Simulation summary

Formula; Space group; Case; Theory; Remark; Result
Al3GaP4; P-43m; H interstitial (H_i), chemically ordered alloy, elemental reservoirs (Δμi = 0 for all species); r2SCAN with HSE06 band edges; "a lower state may be missing; not checked against measurements"; "formation energy ΔEf with the Fermi level at the center of the bandgap 1.25 eV; favored charge state for the Fermi level at the gap center 1 e"
bixbyite indium oxide; -; Se substitutional on O (Se_O), charge +1, spin 1/2, about C1 symmetry, nucleus: In with 5 O at 2.09 to 2.24 Å and 1 Se at 2.90 Å, 2.9 Å from the atom with the most spin; DD-PBE0 on HSE06 geometries; "this charge is never the stable one; the isotropic part lacks core polarization"; "isotropic part of the ¹¹⁵In hyperfine interaction 42.6 MHz; axial component of the ¹¹⁵In hyperfine tensor, (A∥ − a_iso)/2 12.7 MHz"
gaseous LaF3; -; name: lanthanum trifluoride; binary-encounter-Bethe (BEB) theory on G0W0 levels//ωB97X-D3(BJ); not checked against measurements; "electron-impact ionisation rate coefficient for Maxwellian electrons at kT = 2 eV 6.2e-17 m³/s; electron-impact ionisation rate coefficient for Maxwellian electrons at kT = 3 eV 7.8e-16 m³/s; electron-impact ionisation rate coefficient for Maxwellian electrons at kT = 5 eV 6.8e-15 m³/s; electron-impact ionisation rate coefficient for Maxwellian electrons at kT = 10 eV 4.4e-14 m³/s"
amorphous InGaZnO_x (In/Ga/Zn molar ratio 5/1/6); -; "O atom (bonded to 1 In, 1 Ga and 1 Zn; 2.56 Å from the defect) at interstitial H (charge -1; as a hydroxyl; nearest metals Zn at 2.4 Å, Zn at 2.4 Å, In at 2.6 Å, In at 2.7 Å and Ga at 3.1 Å)"; r2SCAN; "such values missed their lab check; a learned potential made the glass; it may ionize in a larger cell; metals trap two of the electrons, and in HSE06 such forms are almost never as stable as charge +1"; "¹⁷O quadrupolar coupling constant C_Q 5.01 MHz; quadrupole asymmetry parameter η 0.44"
HfZrO4; Pc; C on O's site next to La on Hf's site, polar orthorhombic phase, Hf and Zr in alternate (001) planes, charge 0, spin 1/2, on the O site with 2 Hf and 2 Zr at a mean 2.19 Å, about C1 symmetry, nucleus: La with 7 O at 2.29 to 2.79 Å and 1 C at 2.58 Å, part of the defect, 2.58 Å from the atom with the most spin; HSE06; "this charge is never the stable one; the isotropic part lacks core polarization"; "eigenvalue of the ¹³⁹La hyperfine interaction tensor with the smallest absolute value -3.46 MHz; principal ¹³⁹La hyperfine coupling of second-largest magnitude -22.8 MHz; largest-magnitude principal value of the ¹³⁹La hyperfine tensor -27.6 MHz"
Ca-Si co-doped h-BN-like AlN (16.7% Ca, 16.7% Si of cation sites), constrained to be planar; -; pinned to the wurtzite polymorph's (0001) surface mesh, biaxial in-plane strain of 0%, cation disorder from a single Al32Ca8Si8N48 SQS; HSE06 on r2SCAN+rVV10 geometries; not checked against measurements; "top of the valence band relative to that in the wurtzite film after aligning at the anion sites 0.17 eV; CBM relative to the wurtzite film's CBM (anion-aligned) 0.23 eV"
C interstitial near the nitrided SiO2/4H-SiC interface on the polar (0001) and (000-1) faces; -; 5.6 Å into the amorphous SiO2 from interface 2, the C face, (000-1), of 4H-SiC against nitrided SiO2, bonded to 2 O + 1 Si at charge +2, bonded to 1 O + 2 Si at charge -2; r2SCAN; "one site in one model; includes a wider rearrangement of the stack; its rebonding leaves an atom further out short of a bond; involves a charge that breaks a bond of the interface's own; the defect moves or rebonds away from this site; not converged with the cell's size; the same calculation in HSE06 missed its lab check"; "effective U for charge state 0 1.65 eV; effective U for charge state -1 0.63 eV"
protonolysis reaction ReCl5 + CH3CH(CH3)OH → Re(CH3CH(CH3)O)Cl4 + HCl in the gas phase; -; -; transition-state theory with Eckart tunneling on PW6B95-D3(BJ)//ωB97X-D3(BJ); "the same calculation in ωB97M-V missed its lab check on rates; strong spin-orbit coupling is left out"; "log10(k∞/cm³ molecule⁻¹ s⁻¹) at 100 °C -15.3; log10(k∞/cm³ molecule⁻¹ s⁻¹) at 200 °C -15.3; log10(k∞/cm³ molecule⁻¹ s⁻¹) at 300 °C -15.3; log10(k∞/cm³ molecule⁻¹ s⁻¹) at 400 °C -15.2"
the reaction MoH2Cp2* → MoH2(Cp)* + (Cp)* on Mo(111); -; -; optB88-vdW//rev-vdW-DF2; "the same calculation in rev-vdW-DF2 missed its lab check; an adsorbate's ring lies on the surface, and has nearly left its metal; the barrier may be far too high, as the path may not begin at the reactant's lowest pose; it probably has a faster way to split; no saddle, as the path falls straight to the products"; peak energy of the proposed reaction pathway with respect to the adsorbed reactant 1.27 eV
bare Rh(111); -; "band of the scissor of CH2 bonded to C and two Rh (mixed with the antisymmetric deformation of CH3 bonded to C; one mode per cell) at the reacting site before the step Et* + H* → C2H6 (earlier: C2H6 dissociates at a bond to H), 1.0 nm² cell"; PBEsol; such values missed their lab check in r2SCAN+rVV10; wave number (harmonic) 1425 cm^-1
bare 4H-SiC(11-20); -; reacted MeOH (split into CH3O (on Si) and H (on C)), coverage 0.93 per nm²; r2SCAN on r2SCAN+rVV10 geometries; other products may be lower; adsorbate-induced VL shift vs. the surface before adsorption -0.34 eV
a-InGaO (In:Ga = 1:5); -; Ga atom (bonded to 4 O at 1.84 to 1.89 Å) (the highest in coupling of 3 such), sample 3, generated by quenching, no defect introduced; LAK on r2SCAN geometries; "such values missed their lab check; a learned potential made the glass"; quadrupole interaction constant C_Q of the ⁷¹Ga nucleus 12.7 MHz
the gas-phase ligand exchange Ti(CH3)2Cp2 + Si2H6 → TiH(CH3)Cp2 + CH3SiH2SiH3; -; -; ωB97X-D3(BJ); -; "entropy change from separated reactants to the transition state on the singlet potential energy surface at 298 K and 1 bar -189.6 J/(mol K); zero-point energy correction to the activation enthalpy from separated reactants (singlet pathway) 12.6 kJ mol⁻¹"
a-InZnO (In:Zn = 5:1); -; "Zn atom (bonded to 4 O; 3.99 Å from the defect) at an O vacancy (charge 0; the missing O was bonded to 3 In and 1 Zn; nearest metals In at 2.0 Å, In at 2.2 Å, In at 2.5 Å, Zn at 3.3 Å and In at 3.5 Å)"; LAK on r2SCAN geometries; "such values missed their lab check; a learned potential made the glass; it may ionize in a larger cell"; ⁶⁷Zn quadrupolar coupling constant C_Q 25.0 MHz
a-InZnO (In:Zn = 2:1); -; O atom (neighbours In at 2.06 Å (which has 6 O), In at 2.10 Å (5 O), In at 2.15 Å (6 O)), defect-free, melt-quenched sample 1, broadened by 1 eV, energy scale aligned to the experimental peak of ZnO; r2SCAN with half a core hole; "not checked against measurements; a learned potential made the glass"; "oxygen K-edge photoabsorption cross section at peak 1 of 3 1.15 Mb; oxygen K-edge photoabsorption cross section at peak 2 of 3 0.76 Mb; σ_abs at the 3rd of 3 O K-edge peaks 0.78 Mb"
single GaSe-type InS layer on a single SnSe2 layer in antiparallel orientation and AbC AccA registry; -; stacking listed bottom to top, anions in uppercase, layers strained to a common in-plane lattice constant; HSE06-D3(BJ) on r2SCAN+rVV10 geometries; not checked against measurements; electrostatic potential of the top vacuum region relative to the bottom one 0.1 mV
reaction Al(dmap)* → Al* + dmap* on Al/Cu-terminated θ-CuAl2(101); -; dmap: 1-dimethylamino-2-propoxide; rev-vdW-DF2; this method puts whole depositions too far uphill; reaction energy E_rxn, non-interacting separate adsorbates 0.37 eV
hexagonal lanthanum oxide; -; Hf substitutional on La adjacent to a Sr substitutional on La (Hf_La–Sr_La), charge +1, spin 1/2, about C1 symmetry, nucleus: La with 7 O at 2.33 to 2.75 Å, 2.66 Å from the atom with the most spin; PBEsol on HSE06 geometries; "a lower, rearranged state exists; the isotropic part lacks core polarization"; "¹³⁹La Fermi contact hyperfine coupling -5.50 MHz; anisotropic HF constant b of ¹³⁹La (defined by A∥ = a + 2b) 17.4 MHz"
Mo at the Si site near the interface of a-SiO2 on ML MoS2; -; 6.9 Å deep in the a-SiO2 layer measured from interface 2, bonded to 4 O; HSE06+D3(BJ); "one site in one model; one charge is only metastable; includes a wider rearrangement of the stack; this method missed its lab check; includes rebonding"; "optical (-1 → 0) transition level above the monolayer MoS2 VBM 0.50 eV; lattice relaxation energy following the vertical -1 → 0 transition 3.01 eV; total mass-weighted displacement, 0/-1 15.8 amu^½ Å"
MgZn7Se8; F-43m; interstitial Cr, an ordered alloy, with the pure elements as reservoirs; r2SCAN with HSE06 band edges; "a lower state may be missing; not checked against measurements"; "formation energy ΔEf with the Fermi level at the center of the bandgap 1.58 eV; favored charge state for the Fermi level at the gap center 1 e"
silicon vacancy close to the Si(001)/Al2O3 interface; -; 3.0 Å into the Si from interface 2, the lower (001) face of Si against Al2O3, at a site bonded to 4 Si; HSE06; one site in one model; "net spin magnetic moment in charge state -4 0.00 μ_B; R_min(Si-Si) across the vacancy (charge -4) 2.95 angstrom; max. Hirshfeld spin per atom (Si, q = -4) 0.09 μ_B"
clean gold (111) surface; -; ordered monolayer of the carboxylic acid C12H24O2 (R-COOH → RCOO* + ½ H2, R = undecyl), molecules packed at 5.49 per nm², 2 to a cell; BEEF-vdW on rev-vdW-DF2 geometries; "not checked against measurements; without the herringbone reconstruction"; "average reaction energy per adsorbate (uncoated surface and gas as reference, negative = favourable) 0.10 eV; work function of the surface without the monolayer 5.37 eV"
(2×1)-reconstructed Ge(100) carrying one H on every dimer atom; -; "etch step Br(g) → Br (on its neighbour Ge), with none of the surface's bonds parted (the first reaction of Br• near the Ge-Ge back bond of (*Ge)GeBr3; once the site has reacted with 2 HBr), 1.28 nm² supercell"; rev-vdW-DF2//r2SCAN+rVV10; "r2SCAN+rVV10 missed its lab check on barriers; a barrierless path may exist; a lower path may exist; another bond may react more easily; its electronic state is in doubt; semilocal DFT tends to lower or remove radicals' barriers; the etchant has already bound at the start; the saddle may be that of another motion; without the halogen atom's spin-orbit coupling"; saddle-point energy relative to the separated reactants -1.06 eV
Si2CN4; Aea2; Ga on C's site; HSE06; not checked against measurements; emission linewidth at room temperature for electron capture by the 0 charge state 0.65 eV